Simulation summary

Formula & experiment & Method & Remark & Result \\
\hline
PbZrO3/LaYO3 on LaYO3(001) & - & a dielectric-dependent hybrid + SOC & - & Ev(PbZrO3) - Ev(LaYO3) 0.661 eV; calculated bandgap of PbZrO3 2.98 eV; calculated bandgap of LaYO3 6.86 eV \\
Ga0.875Al0.125N/AlN heterostructure, strained to GaN (0001) & - & HSE06 + SOC & this method failed a lab check: barrier for holes & Ev(Al0.125Ga0.875N) - Ev(AlN) 0.400 eV \\
Ge/In0.125Al0.0625Ga0.8125As0.4375P0.5625 on GaAs(110) & - & HSE06 + SOC & - & Ev(Ge) - Ev(In0.125Al0.0625Ga0.8125As0.4375P0.5625) 0.815 eV; calculated bandgap of Ge 0.711 eV; calculated bandgap of In0.125Al0.0625Ga0.8125As0.4375P0.5625 1.70 eV \\
Ca0.5Pb0.5Zr0.75Hf0.25O3/PbTi0.25Zr0.75O3 heterostructure, strained to CaZrO3 (001) & - & a dielectric-dependent hybrid + SOC & - & Ev(Ca0.5Pb0.5Zr0.75Hf0.25O3) - Ev(PbZr0.75Ti0.25O3) 0.233 eV; calculated bandgap of Ca0.5Pb0.5Zr0.75Hf0.25O3 4.41 eV; calculated bandgap of PbTi0.25Zr0.75O3 2.98 eV \\
PbZrO3/Sr0.5Ba0.5ZrO3 heterostructure, strained to PbZrO3 (001) & - & a dielectric-dependent hybrid + SOC & - & Ev(PbZrO3) - Ev(Ba0.5Sr0.5ZrO3) 1.13 eV; calculated bandgap of PbZrO3 3.49 eV; calculated bandgap of Sr0.5Ba0.5ZrO3 5.49 eV \\
PbZrO3/PbSnO3 heterostructure, strained to SrZrO3 (001) & - & a dielectric-dependent hybrid + SOC & - & Ev(PbZrO3) - Ev(PbSnO3) 0.346 eV; calculated bandgap of PbZrO3 3.61 eV; calculated bandgap of PbSnO3 3.03 eV \\
SrSnO3/Sr0.5Pb0.5SnO3 on SrSnO3(001) & - & a dielectric-dependent hybrid + SOC & - & Ev(SrSnO3) - Ev(Sr0.5Pb0.5SnO3) -1.07 eV; calculated bandgap of SrSnO3 4.28 eV; calculated bandgap of Sr0.5Pb0.5SnO3 3.32 eV \\
AgNbO3/NaNbO3 heterostructure, strained to CaHfO3 (001) & - & a dielectric-dependent hybrid + SOC & - & Ev(AgNbO3) - Ev(NaNbO3) 0.655 eV; calculated bandgap of AgNbO3 2.25 eV; calculated bandgap of NaNbO3 3.16 eV \\
PbSnO3/LaScO3 on PbSnO3(001) & - & a dielectric-dependent hybrid + SOC & - & Ev(PbSnO3) - Ev(LaScO3) 0.671 eV; calculated bandgap of PbSnO3 3.00 eV; calculated bandgap of LaScO3 6.15 eV \\
Si0.5625Ge0.3125Sn0.125/Ge heterostructure, strained to Ge (001) & - & HSE06 + SOC & - & Ev(Si0.5625Ge0.3125Sn0.125) - Ev(Ge) -0.283 eV; calculated bandgap of Si0.5625Ge0.3125Sn0.125 0.767 eV; calculated bandgap of Ge 0.716 eV \\
β-Ga1.25Al0.75O3/β-Al1.25In0.5Ga0.25O3 heterostructure, strained to β-Ga2O3 (001) & - & a dielectric-dependent hybrid + SOC & this method failed a lab check: barrier for holes & Ev(β-Ga1.25Al0.75O3) - Ev(β-Al1.25In0.5Ga0.25O3) 0.0339 eV \\
PbHfO3/CaHfO3 heterostructure, strained to KTaO3 (001) & - & a dielectric-dependent hybrid + SOC & - & Ev(PbHfO3) - Ev(CaHfO3) 1.09 eV; calculated bandgap of PbHfO3 3.05 eV; calculated bandgap of CaHfO3 6.70 eV \\
InP/Zn0.875Mg0.125S0.3125Te0.6875 heterostructure, strained to InP (110) & - & HSE06 + SOC & - & Ev(InP) - Ev(Zn0.875Mg0.125S0.3125Te0.6875) -0.131 eV; calculated bandgap of InP 1.38 eV; calculated bandgap of Zn0.875Mg0.125S0.3125Te0.6875 1.83 eV \\
GaSb/Zn0.9375Hg0.0625Te heterostructure, strained to InAs (110) & - & HSE06 + SOC & - & Ev(GaSb) - Ev(Hg0.0625Zn0.9375Te) 0.713 eV; calculated bandgap of GaSb 0.619 eV; calculated bandgap of Zn0.9375Hg0.0625Te 1.78 eV \\
CdTe/InSb heterostructure, strained to InSb (110) & the interface of InSb with CdTe: valence band offset = 0.87 eV (in size) & HSE06 + SOC & - & Ev(CdTe) - Ev(InSb) -0.709 eV; calculated bandgap of CdTe 1.27 eV; calculated bandgap of InSb 0.0771 eV \\
β-Ga0.75Al1.25O3/β-Ga0.5Al1.5O3 heterostructure, strained to β-Ga0.75Al1.25O3 (010) & - & a dielectric-dependent hybrid + SOC & this method failed a lab check: barrier for holes & Ev(β-Ga0.75Al1.25O3) - Ev(β-Ga0.5Al1.5O3) 0.0778 eV \\
β-Al0.25In0.25Ga1.5O3/β-Al0.5In0.25Ga1.25O3 on β-Al0.25In0.25Ga1.5O3(−201) & - & a dielectric-dependent hybrid + SOC & this method failed a lab check: barrier for holes & Ev(β-Al0.25In0.25Ga1.5O3) - Ev(β-Al0.5In0.25Ga1.25O3) -0.0540 eV \\
Na0.5K0.5TaO3/SrSnO3 heterostructure, strained to LaScO3 (001) & - & a dielectric-dependent hybrid + SOC & - & Ev(K0.5Na0.5TaO3) - Ev(SrSnO3) 0.536 eV; calculated bandgap of Na0.5K0.5TaO3 3.72 eV; calculated bandgap of SrSnO3 4.25 eV \\
BaZrO3/Bi0.5La0.5InO3 heterostructure, strained to BaZrO3 (001) & - & a dielectric-dependent hybrid + SOC & - & Ev(BaZrO3) - Ev(La0.5Bi0.5InO3) -0.868 eV; calculated bandgap of BaZrO3 5.16 eV; calculated bandgap of Bi0.5La0.5InO3 3.92 eV \\
Ga0.125Al0.875N/Ga0.5625Al0.4375N heterostructure, strained to AlN (10−10) & - & HSE06 + SOC & this method failed a lab check: barrier for holes & Ev(Al0.875Ga0.125N) - Ev(Al0.4375Ga0.5625N) -0.410 eV \\
β-Al0.25In0.5Ga1.25O3/β-Al0.5In0.25Ga1.25O3 heterostructure, strained to β-Al0.25In0.5Ga1.25O3 (010) & - & a dielectric-dependent hybrid + SOC & this method failed a lab check: barrier for holes & Ev(β-Al0.25In0.5Ga1.25O3) - Ev(β-Al0.5In0.25Ga1.25O3) 0.0233 eV \\
MgS/In0.6875Ga0.3125As0.1875P0.8125 heterostructure, strained to GaAs (110) & - & HSE06 + SOC & - & Ev(MgS) - Ev(In0.6875Ga0.3125As0.1875P0.8125) -2.40 eV; calculated bandgap of MgS 4.53 eV; calculated bandgap of In0.6875Ga0.3125As0.1875P0.8125 1.46 eV \\
Mg0.8125Zn0.1875S/Al0.5In0.5P heterostructure, strained to Ge (110) & - & HSE06 + SOC & - & Ev(Zn0.1875Mg0.8125S) - Ev(In0.5Al0.5P) -1.70 eV; calculated bandgap of Mg0.8125Zn0.1875S 4.11 eV; calculated bandgap of Al0.5In0.5P 2.17 eV \\
NaNbO3/Ba0.5Ca0.5Sn0.75Ti0.25O3 on SrTiO3(001) & - & a dielectric-dependent hybrid + SOC & - & Ev(NaNbO3) - Ev(Ba0.5Ca0.5Sn0.75Ti0.25O3) 0.376 eV; calculated bandgap of NaNbO3 3.48 eV; calculated bandgap of Ba0.5Ca0.5Sn0.75Ti0.25O3 5.26 eV \\